The (010) surface of Os1 Sb1 Te1 in P2₁/c was studied in r2SCAN+rVV10, where its surface energy equals 1.38 J/m2.

Bi1 Sb1 Sn1 Zn1 in R3m was studied in r2SCAN+rVV10, where its magnetic moment equals 0.00 μB/atom.

Within r2SCAN+rVV10, Cd2 Mn1 Te3 in P3m1 is found to have a lowest optical vibration of 25 cm⁻¹.

HgCd3Te4 in I-42m was studied in r2SCAN+rVV10, where its magnetic moment equals 0.00 μB/atom.

Ag1 Cu2 P1 S4 in Pmn2₁ was studied in AMSET (on r2SCAN's bands), where its mobility of electrons in the photodiode equals 320.1 cm²/(V s) and its mobility of holes in the photodiode equals 60.4 cm²/(V s).

Within r2SCAN+U, CrO₂ (chromium dioxide) in Pnma is found to have a largest atomic moment of 1.88 μB, a magnetisation of 0.75 T, a size of the spin polarisation at Fermi level of 100 % and a lead of parallel spins over the best other order of 68 meV per magnetic atom. As measured, CrO2 (P42/mnm) has a saturation magnetisation of 0.628 T (approximate, magnetic recording material).

Within r2SCAN+rVV10, Sr3MgIn in Cmcm is found to have a ratio of the second-greatest to the greatest of the three principal plasma energies of 0.93, a share of sunlight that a flat surface absorbs of 37 %, a transmittance of daylight through a film 10 nm thick of 44 %, a plasmonic quality −ε1/ε2 at 633 nm of 0.81, a reflectance at 633 nm of 60 % and a contrast of the reflectance between polarisations at 633 nm of 5 points.

Cd2 Ge1 Se4 in I4̄2m was studied in DFT-r2SCAN, where its electronic permittivity by r2SCAN equals 6.25.

Be4Te3Se in I-42m (temperature: 300) was studied in DFT-r2SCAN, where its lattice thermal conductivity in its best direction at 300 K by the Boltzmann equation in r2SCAN equals 40.05 W/(m K), its mean lattice thermal conductivity with one isotope of each element at 300 K by the Boltzmann equation in r2SCAN equals 57.75 W/(m K), its share of the heat-carrying phonons' scattering that is by four-phonon collisions at 300 K by the Boltzmann equation in r2SCAN equals 6.1 %, its free path beyond which half of the heat is carried at 300 K by the Boltzmann equation in r2SCAN equals 156.9 nm, its lattice thermal conductivity along a at 300 K by the Boltzmann equation in r2SCAN equals 40.05 W/(m K) and its lattice thermal conductivity along b at 300 K by the Boltzmann equation in r2SCAN equals 40.05 W/(m K).

The (001) surface of C2 Nb2 Zr1 in Immm was studied in DFT-r2SCAN, where its work function equals 2.56 eV.

W3MoSe8 in P-6m2 was studied in r2SCAN+rVV10, where its magnetic moment equals 0.00 μB/atom.

Within DFT-r2SCAN, Ga1 Ge1 Mg4 Pt2 in P4̄m2 is found to have a formation energy of -0.49 eV/atom.

As2 Ca2 O1 Sr2 in I4/mmm was studied in Boltzmann equation in r2SCAN, where its share of the lattice thermal conductivity that is tunnelling between modes at 300 K by the Boltzmann equation in r2SCAN equals 3.35 %, its ratio of the best direction's lattice thermal conductivity to the worst's at 300 K by the Boltzmann equation in r2SCAN equals 1.41, its lattice thermal conductivity in its worst direction at 300 K by the Boltzmann equation in r2SCAN equals 3.04 W/(m K), its mean width of the phonons, as a share of their frequency, at 300 K by the Boltzmann equation in r2SCAN equals 1.65 % and its mean lattice thermal conductivity in r2SCAN at 300 K equals 3.87 W/(m K).

Mg8Ag in Cmcm was studied in DFT-r2SCAN, where its shear modulus equals 28 GPa and its Young's modulus equals 70 GPa.

C3 N4 Ti8 in C2/m was studied in DFT-r2SCAN, where its shear modulus equals 182 GPa and its Young's modulus equals 442 GPa.

Within DFT-r2SCAN, Ba2 F7 Y1 in C2/c is found to have a calculated band gap of 7.90 eV.